DFT results

The (100) surface of Cs2IrClBr5 (I4mm) (14.7 Å film) was studied in r²SCAN, where its electron affinity equals 6.03 eV.